At the rev-vdW-DF2 level, H loss from AlH(N(CH$_{3}$)$_{3}$)* to form Al(N(CH$_{3}$)$_{3}$)* + H* on RhAl(110) (Al/Rh-terminated) shows a transition-state Al–H bond length for the bond being broken of 2.42 Å, a magnitude of the TS imaginary frequency with the slab atoms held fixed of 312 cm^-1, a Bader charge on the adsorbate in the transition state (net) of 1.32 e and a zero-point energy correction to the forward activation energy of -0.04 eV.

According to rev-vdW-DF2, H loss from AlH(N(CH$_{3}$)$_{2}$)* to form Al(N(CH$_{3}$)$_{2}$)* + H* on IrAl(110) (Al/Ir-terminated) has a transition-state Al–H bond length for the bond being broken of 2.94 Å, a magnitude of the TS imaginary frequency with the slab atoms held fixed of 371 cm^-1, a Bader charge on the adsorbate in the transition state (net) of 1.11 e and a zero-point energy correction to the forward activation energy of -0.06 eV.